Simulation summary

ωB97M-V with measured sublimation enthalpies predicts that the reaction 4/3 AlH3(N(CH3)3)(g) + RuCl4(g) → Ru(s) + 4/3 AlCl3(g) + 4/3 N(CH3)3(g) + 2 H2(g) (remark: this method missed its lab check) has a reaction enthalpy at 298 K of -6.99 eV.
ωB97M(2) with measured sublimation enthalpies predicts that the reaction Rh(CH2CHCHCH2)Cp(g) + 19 O3(g) → Rh(s) + 9 CO2(g) + 9/2 H2(g) + 19 O2(g) + H2O(g) (remark: the same calculation in ωB97M-V missed its lab check) has a reaction enthalpy at 298 K of -76.08 eV.
ωB97M(2) with measured sublimation enthalpies predicts that the reaction 2 AlH3(N(CH3)3)(g) + 2 MoOCl4(g) → Mo(s) + MoO2Cl2(g) + 2 AlCl3(g) + 2 N(CH3)3(g) + 3 H2(g) (remark: the same calculation in ωB97M-V missed its lab check) has a reaction enthalpy at 298 K of -6.50 eV.
ωB97M(2) with measured sublimation enthalpies predicts that the reaction Ir(acac)(CO)2(g) + 3 HCOOH(g) → Ir(s) + 10 CO(g) + 13/2 H2(g) (acac: acetylacetonate) (remark: the same calculation in ωB97M-V missed its lab check) has a reaction enthalpy at 298 K of 7.97 eV.
CCSD(T) with measured sublimation enthalpies and rev-vdW-DF2's formation energy of the solid gives the reaction 2 MoOCl4(g) + 7/4 Si2H6(g) → MoSi2(s) + MoO2Cl2(g) + 3/2 SiCl4(g) + 21/4 H2(g) a reaction enthalpy at 298 K of -8.08 eV.